Relaxed structures from a DFT study of Si on As's site at the Al core of the 90° Shockley partial in AlAs (F-43m)

They can include metastable forms and reference structures, such as a clean host or a free molecule. Learned potentials proposed many of the starting structures, and made any amorphous part.

The defect in the dipole's cell (Al288As287Si, net moment 1 μB), relaxed in r2SCAN:
576
Lattice="19.6482 -19.728 0.0167 22.0094 19.728 -0.0284 0 0 16.0645" pbc="T T T"
Al 18.008 -12.732 0.008
As 10.994 -10.273 0.024
As 17.979 -10.269 0.007
Al 20.301 -9.448 0.005
As 20.341 -6.986 0.006
As 27.229 -7 0.003
Al 22.66 -6.16 0.003
Al 29.538 -6.216 0.024
Al 8.623 -6.131 0.01
As 8.514 -3.676 0.028
As 22.794 -3.696 0.001
As 29.604 -3.748 0.019
Al 3.82 -2.872 0.002
Al 18.213 -2.87 0.003
As 3.471 -0.414 0.042
As 35.477 2.832 0.008
As 21.196 2.875 -0.004
As 14.407 3.014 -0.008
Al 23.525 3.716 -0.006
Al 16.692 3.759 0.003
As 30.654 6.117 0.038
As 16.756 6.201 0.01
As 23.637 6.174 0
Al 19.053 7.004 0.003
Al 25.967 6.992 0.004
Al 32.993 6.972 0.005
As 12.156 9.427 -0.007
As 19.069 9.455 0.008
As 26.003 9.455 -0.001
Al 14.459 10.218 0.031
Al 21.37 10.285 -0.003
Al 28.331 10.284 0.008
As 21.327 12.745 -0.008
As 28.304 12.747 -0.01
Al 16.722 13.482 -0.002
Al 23.636 13.569 -0.014
As 23.513 16.03 -0.024
Al 18.886 16.828 -0.025
Al 7.923 0.426 0.061
Al 30.637 3.637 0.099
As 14.431 12.665 0.076
Al 31.921 -3.019 0.231
Al 13.982 0.613 0.255
As 32.476 -0.611 0.744
Al 11.663 0.611 1.381
As 34.779 -0.617 1.748
As 12.263 -3.582 1.862
As 28.849 -0.473 1.944
Al 24.37 0.43 1.936
As 10.975 2.936 1.931
As 16.982 -16.843 2.009
Al 19.296 -16.014 2.012
As 19.176 -13.557 2.013
As 26.064 -13.519 1.992
Al 14.481 -12.759 2.019
Al 21.487 -12.735 2.012
As 14.478 -10.278 2.013
As 21.453 -10.276 2.01
As 28.336 -10.271 2
Al 30.652 -9.522 2.013
Al 9.834 -9.401 2.034
Al 16.814 -9.446 2.017
Al 23.759 -9.449 2.01
As 30.643 -7.088 2.017
As 16.858 -6.977 2.021
As 23.79 -6.991 2.009
As 9.845 -6.912 2.023
Al 19.195 -6.159 2.016
Al 26.097 -6.183 2.007
Al 12.195 -6.068 1.954
As 5.032 -3.671 2.024
As 19.333 -3.695 2.022
As 26.196 -3.721 2.002
Al 35.15 -3.049 2.017
Al 21.671 -2.86 2.006
Al 28.502 -2.932 2.018
Al 14.704 -2.823 1.987
As 22.019 -0.409 1.987
Al 4.643 0.421 2.049
Al 17.545 0.408 2.035
Al 39.329 0.433 1.96
As 4.225 2.869 1.997
As 17.77 2.869 2.01
As 24.695 2.879 1.993
Al 34.201 3.587 2.02
Al 20.072 3.706 2.01
Al 27.061 3.685 2.003
Al 6.482 3.764 1.974
Al 13.24 3.8 1.978
As 34.153 6.081 2.003
As 13.299 6.234 2.01
As 20.181 6.165 2.011
As 27.143 6.152 2.009
Al 8.711 7.018 1.965
Al 15.608 6.989 2.018
Al 22.49 7.002 2.009
Al 29.489 6.966 2.049
As 15.614 9.433 2.034
As 29.517 9.45 2.019
As 22.524 9.463 2.007
Al 17.911 10.253 2.017
Al 24.843 10.292 2.006
As 17.869 12.707 2.017
As 24.813 12.756 1.999
Al 20.16 13.548 2.001
Al 27.138 13.592 2
As 20.037 16.007 1.986
Al 22.326 16.848 1.98
As 22.001 19.306 1.968
Al 32.934 -6.308 2.125
Al 7.365 -2.808 2.058
As 15.272 -0.425 2.067
As 7.017 -0.353 2.179
As 31.767 2.783 2.155
As 32.89 -3.871 2.267
Al 31.08 0.414 2.478
As 11.798 -0.394 3.683
Al 11.2 -2.771 3.929
As 38.12 -0.423 3.911
Al 27.7 0.419 3.9
Al 35.742 0.417 3.884
As 20.442 -16.852 4.02
Al 22.742 -16.023 4.024
As 15.681 -13.565 4.021
As 22.629 -13.567 4.02
Al 18.008 -12.738 4.02
Al 24.925 -12.738 4.016
As 10.995 -10.278 4.034
As 17.982 -10.276 4.02
As 24.884 -10.287 4.017
Al 20.303 -9.454 4.019
Al 27.186 -9.49 4.01
Al 13.319 -9.401 4.015
As 27.185 -7.051 4.016
As 20.345 -6.993 4.019
As 13.341 -6.912 3.996
Al 29.5 -6.338 4.025
Al 22.66 -6.163 4.017
Al 15.699 -6.124 4.028
Al 8.69 -6.013 4.033
As 29.491 -3.919 4.009
As 36.282 -3.773 4.047
As 15.804 -3.656 4.039
As 22.789 -3.702 4.013
As 8.716 -3.495 4.036
Al 3.794 -2.88 4.021
Al 18.186 -2.853 4.026
Al 25.104 -2.877 4.007
As 3.439 -0.425 4.006
As 25.398 -0.42 3.979
Al 1.122 0.421 3.991
Al 14.093 0.389 4.043
Al 20.917 0.422 4.03
As 28.214 2.841 4.033
As 14.328 2.863 3.968
As 21.211 2.875 4.014
As 35.457 2.858 4.007
As 7.566 3.014 3.997
Al 16.626 3.687 4.009
Al 23.539 3.713 4.005
Al 37.8 3.703 3.984
Al 9.864 3.789 3.956
As 16.725 6.146 4.023
As 9.858 6.234 3.962
As 23.651 6.176 4.012
Al 12.156 7.018 4.012
Al 19.028 6.972 4.017
Al 25.981 7.005 4.014
Al 32.994 6.962 4.018
As 19.056 9.429 4.02
As 12.15 9.454 4.019
As 26.026 9.476 4.012
Al 14.465 10.207 4.049
Al 21.358 10.269 4.015
Al 28.358 10.322 4.02
As 21.316 12.729 4.009
As 28.363 12.808 4.006
Al 16.723 13.497 4.033
Al 23.625 13.556 4.004
As 23.496 16.015 3.99
Al 18.88 16.85 3.983
As 18.576 -0.41 4.084
As 30.65 6.111 4.082
As 14.448 12.643 4.092
Al 30.623 3.631 4.15
Al 31.702 -3.044 4.27
Al 8.043 0.612 4.265
As 31.188 -0.625 4.803
Al 10.364 0.602 5.38
As 28.876 -0.618 5.781
As 34.809 -0.481 5.925
Al 39.3 0.421 5.932
As 10.984 2.936 5.934
As 16.959 -16.852 6.023
Al 19.281 -16.024 6.028
As 19.167 -13.565 6.031
As 26.063 -13.521 6.036
Al 14.516 -12.719 6.03
Al 21.48 -12.743 6.029
As 21.444 -10.283 6.03
As 28.338 -10.271 6.018
As 14.494 -10.25 6.02
Al 23.75 -9.46 6.025
Al 30.648 -9.501 6.044
Al 9.834 -9.404 6.041
Al 16.828 -9.438 6.027
As 16.87 -6.976 6.024
As 23.775 -7.005 6.028
As 9.844 -6.915 6.037
Al 19.203 -6.159 6.027
Al 26.083 -6.214 6.027
Al 12.19 -6.063 6.024
As 26.158 -3.761 6.024
As 5.006 -3.703 6.02
As 19.341 -3.701 6.023
As 12.248 -3.574 6.025
Al 28.466 -3.039 6.007
Al 21.677 -2.865 6.023
Al 35.126 -2.946 6.037
Al 7.326 -2.822 6.024
As 22.031 -0.416 6.034
Al 24.35 0.442 6.008
As 4.217 2.874 6.02
As 17.747 2.864 6.022
As 24.679 2.889 6.022
Al 13.27 3.727 5.981
Al 20.061 3.694 6.018
Al 27.032 3.708 6.02
Al 34.279 3.697 6.05
Al 6.486 3.758 6.024
As 13.293 6.18 6.003
As 20.174 6.156 6.024
As 27.134 6.17 6.029
As 34.201 6.159 6.023
Al 8.714 7.013 5.978
Al 15.596 6.971 6.032
Al 22.486 6.99 6.019
As 22.52 9.451 6.021
As 29.513 9.465 6.036
Al 17.91 10.237 6.028
Al 24.839 10.278 6.02
As 17.876 12.687 6.028
As 24.802 12.739 6.011
Al 20.159 13.551 6.014
Al 27.126 13.569 6.012
As 20.034 16.014 5.994
Al 22.324 16.853 5.995
As 22.001 19.314 5.965
As 30.641 -7.063 6.054
Al 32.943 -6.3 6.111
Al 14.66 -2.8 6.066
As 6.742 -0.419 6.083
Al 4.473 0.411 6.051
Al 17.373 0.417 6.078
Al 29.477 6.988 6.065
As 15.61 9.419 6.054
As 32.908 -3.859 6.197
As 14.988 -0.351 6.192
As 31.946 2.835 6.173
Al 32.596 0.457 6.487
As 10.213 -0.411 7.675
Al 10.832 -2.8 7.946
Al 27.94 0.423 7.916
Al 35.964 0.398 7.887
Al 9.882 3.781 7.936
As 20.436 -16.854 8.038
Al 22.734 -16.021 8.039
As 15.681 -13.556 8.042
As 22.633 -13.56 8.038
Al 18.008 -12.732 8.041
Al 24.924 -12.706 8.034
As 17.979 -10.268 8.04
As 24.899 -10.255 8.035
Al 27.208 -9.456 8.027
Al 13.324 -9.421 8.033
Al 20.301 -9.448 8.038
As 20.341 -6.986 8.04
As 27.229 -7.001 8.036
As 13.366 -6.947 8.015
Al 22.66 -6.16 8.037
Al 15.715 -6.147 8.034
As 36.277 -3.797 8.025
As 8.512 -3.673 8.032
As 15.853 -3.689 8.031
As 22.794 -3.696 8.034
Al 3.809 -2.876 8.041
Al 18.21 -2.871 8.036
Al 25.115 -2.863 8.026
As 18.563 -0.425 8.041
As 25.558 -0.417 7.955
As 38.266 -0.435 7.973
Al 1.096 0.415 8.038
Al 7.925 0.405 8.037
Al 20.887 0.423 8.022
As 35.476 2.831 8.041
As 7.635 2.88 7.997
As 21.194 2.875 8.031
As 28.244 2.861 8.005
As 14.407 3.011 8.015
Al 23.524 3.715 8.028
Al 37.802 3.71 8.016
Al 16.69 3.756 8.032
As 9.855 6.221 7.979
As 16.755 6.198 8.041
As 23.636 6.172 8.033
Al 12.163 6.988 8.009
Al 19.052 7.002 8.034
Al 25.966 6.991 8.038
Al 32.993 6.972 8.033
As 12.156 9.426 8.022
As 19.068 9.453 8.039
As 26.002 9.453 8.033
Al 21.368 10.282 8.029
Al 28.331 10.283 8.046
As 21.323 12.741 8.024
As 28.303 12.746 8.029
Al 16.721 13.482 8.03
Al 23.632 13.565 8.021
As 23.504 16.024 8.002
Al 18.885 16.828 8.009
As 10.994 -10.272 8.051
Al 29.538 -6.216 8.056
Al 8.621 -6.127 8.053
As 29.605 -3.748 8.052
As 3.428 -0.423 8.087
Al 30.637 3.637 8.131
As 30.654 6.117 8.071
Al 14.459 10.218 8.061
As 14.43 12.664 8.107
Al 31.921 -3.019 8.263
Al 13.968 0.613 8.286
As 32.477 -0.611 8.776
Al 11.63 0.627 9.371
As 34.779 -0.617 9.782
As 12.26 -3.557 9.907
As 10.979 2.956 9.934
As 16.98 -16.843 10.044
Al 19.294 -16.014 10.047
As 19.175 -13.557 10.047
As 26.071 -13.537 10.027
Al 21.485 -12.733 10.044
As 14.476 -10.276 10.046
As 21.452 -10.275 10.043
As 28.338 -10.276 10.031
Al 30.653 -9.524 10.042
Al 16.812 -9.445 10.049
Al 23.758 -9.449 10.044
As 30.643 -7.09 10.049
As 23.79 -6.991 10.043
Al 19.192 -6.16 10.049
Al 26.098 -6.184 10.04
Al 12.178 -6.048 9.989
As 5.024 -3.673 10.044
As 26.197 -3.722 10.034
Al 21.67 -2.861 10.039
Al 14.69 -2.829 10.019
As 28.851 -0.473 9.976
As 22.019 -0.41 10.022
Al 24.37 0.429 9.969
Al 39.325 0.432 10
As 4.232 2.875 10.028
As 17.762 2.867 10.044
As 24.695 2.878 10.026
Al 6.501 3.741 9.982
Al 20.066 3.703 10.044
Al 27.061 3.684 10.035
Al 13.246 3.809 9.996
As 34.151 6.083 10.034
As 13.299 6.241 10.036
As 20.177 6.162 10.044
As 27.143 6.151 10.042
Al 8.715 7.013 9.987
Al 15.609 6.992 10.048
Al 22.486 6.999 10.042
As 22.521 9.46 10.04
Al 17.911 10.254 10.048
Al 24.84 10.289 10.041
As 17.869 12.707 10.049
As 24.81 12.752 10.031
Al 20.16 13.547 10.034
Al 27.136 13.592 10.045
As 20.038 16.007 10.018
Al 22.328 16.847 10.014
As 21.993 19.304 10.015
Al 14.479 -12.756 10.051
Al 9.834 -9.396 10.06
As 16.856 -6.976 10.055
As 9.842 -6.919 10.057
As 19.332 -3.697 10.054
Al 35.15 -3.049 10.05
Al 7.383 -2.85 10.126
Al 28.502 -2.932 10.05
As 6.99 -0.375 10.148
As 15.227 -0.423 10.12
Al 4.621 0.427 10.066
Al 17.514 0.408 10.08
Al 34.2 3.589 10.052
Al 29.488 6.967 10.082
As 15.614 9.435 10.065
As 29.518 9.448 10.054
Al 32.934 -6.309 10.157
As 31.767 2.784 10.187
As 32.891 -3.872 10.299
Al 31.081 0.415 10.509
As 11.684 -0.373 11.711
As 38.117 -0.424 11.949
Al 27.702 0.418 11.931
Al 35.74 0.418 11.918
Al 24.929 -12.743 12.044
As 24.887 -10.291 12.048
Al 27.188 -9.493 12.042
Al 13.313 -9.395 12.046
As 27.186 -7.054 12.049
As 13.334 -6.906 12.026
Al 22.659 -6.163 12.048
As 29.491 -3.92 12.041
As 22.788 -3.703 12.044
Al 25.104 -2.878 12.039
Al 11.098 -2.791 11.964
As 3.456 -0.425 12.044
As 25.401 -0.422 12.01
Al 1.134 0.421 12.028
As 14.316 2.876 11.998
As 21.207 2.873 12.046
As 35.455 2.86 12.04
As 7.606 3.009 12.029
Al 16.622 3.689 12.043
Al 23.536 3.71 12.037
Al 37.798 3.703 12.017
Al 9.898 3.802 11.959
As 9.861 6.239 11.994
As 23.648 6.173 12.044
Al 12.162 7.021 12.041
Al 19.026 6.972 12.05
Al 25.977 7.001 12.046
Al 32.993 6.965 12.05
As 26.021 9.468 12.044
Al 21.357 10.269 12.048
As 21.317 12.73 12.041
As 28.367 12.796 12.038
Al 23.626 13.558 12.036
As 23.502 16.018 12.023
Al 18.882 16.849 12.017
As 20.448 -16.852 12.052
Al 22.745 -16.016 12.052
As 15.679 -13.564 12.053
As 22.631 -13.563 12.052
Al 18.006 -12.737 12.053
As 10.992 -10.277 12.066
As 17.98 -10.276 12.052
Al 20.302 -9.454 12.051
As 20.344 -6.993 12.051
Al 29.5 -6.34 12.057
Al 15.692 -6.123 12.06
Al 8.689 -5.957 12.064
As 36.284 -3.773 12.08
As 15.802 -3.656 12.071
Si 8.715 -3.496 12.062
Al 3.808 -2.886 12.053
Al 18.181 -2.856 12.058
As 18.569 -0.412 12.115
Al 14.025 0.415 12.079
Al 20.912 0.421 12.061
As 28.214 2.841 12.065
As 16.721 6.148 12.055
As 30.65 6.111 12.114
As 19.055 9.429 12.052
As 12.151 9.456 12.051
Al 14.467 10.208 12.081
Al 28.35 10.324 12.052
As 14.448 12.644 12.124
Al 16.723 13.497 12.065
Al 7.918 0.599 12.208
Al 30.623 3.632 12.182
Al 31.702 -3.044 12.302
As 31.188 -0.625 12.835
Al 10.494 0.624 13.57
As 28.876 -0.619 13.813
As 14.492 -10.249 14.05
As 12.257 -3.567 14.04
Al 28.466 -3.039 14.038
Al 7.372 -2.862 14.006
As 34.807 -0.482 13.957
Al 24.353 0.441 14.037
Al 39.306 0.422 13.965
As 4.228 2.885 14.047
As 10.969 2.978 13.983
Al 13.284 3.736 14.024
Al 20.059 3.694 14.05
As 13.289 6.185 14.04
Al 8.718 7.012 14.016
Al 24.839 10.281 14.05
As 24.806 12.743 14.043
Al 20.161 13.552 14.047
Al 27.132 13.578 14.03
As 20.04 16.016 14.028
Al 22.332 16.854 14.027
As 22.009 19.315 14
As 16.962 -16.852 14.054
Al 19.284 -16.024 14.058
As 19.167 -13.565 14.063
As 26.07 -13.527 14.064
Al 14.514 -12.718 14.062
Al 21.479 -12.742 14.062
As 21.444 -10.283 14.061
As 28.34 -10.273 14.051
Al 23.75 -9.459 14.054
Al 30.649 -9.502 14.078
Al 9.835 -9.402 14.078
Al 16.825 -9.438 14.059
As 30.641 -7.063 14.087
As 16.869 -6.976 14.054
As 23.775 -7.005 14.058
As 9.841 -6.926 14.065
Al 32.943 -6.3 14.144
Al 19.202 -6.16 14.058
Al 26.083 -6.214 14.058
Al 12.178 -6.059 14.055
As 26.158 -3.762 14.056
As 5.016 -3.691 14.062
As 19.341 -3.702 14.054
Al 21.677 -2.866 14.055
Al 35.126 -2.946 14.069
Al 14.656 -2.803 14.1
As 6.815 -0.418 14.13
As 22.035 -0.418 14.06
Al 4.517 0.43 14.067
Al 17.36 0.418 14.103
As 17.742 2.864 14.054
As 24.68 2.888 14.053
Al 27.032 3.707 14.051
Al 34.278 3.7 14.083
Al 6.501 3.753 14.069
As 20.172 6.156 14.056
As 27.134 6.168 14.061
As 34.199 6.161 14.057
Al 15.596 6.973 14.066
Al 22.485 6.991 14.051
Al 29.476 6.989 14.097
As 15.609 9.419 14.087
As 22.52 9.453 14.053
As 29.513 9.463 14.066
Al 17.91 10.237 14.061
As 17.878 12.688 14.061
As 32.908 -3.86 14.23
As 14.966 -0.347 14.209
As 31.945 2.835 14.206
Al 32.595 0.457 14.52
As 10.2 -0.431 15.776
Al 27.94 0.423 15.949
Al 35.964 0.399 15.917
As 13.368 -6.953 16.039
Al 10.842 -2.834 15.96
As 25.558 -0.417 15.987
As 38.266 -0.435 16.002
Al 20.894 0.424 16.046
As 28.244 2.861 16.038
Al 37.803 3.711 16.047
Al 9.877 3.789 16.016
As 9.855 6.226 16.022
As 20.441 -16.855 16.066
Al 22.739 -16.021 16.073
As 15.682 -13.556 16.073
As 22.635 -13.56 16.069
Al 24.924 -12.702 16.061
As 24.899 -10.252 16.063
Al 27.208 -9.455 16.059
Al 13.325 -9.425 16.064
Al 15.716 -6.148 16.065
As 36.278 -3.797 16.057
As 15.857 -3.69 16.062
Al 25.115 -2.863 16.057
As 18.573 -0.425 16.056
Al 1.123 0.417 16.061
As 7.629 2.892 16.056
Al 12.164 6.989 16.051
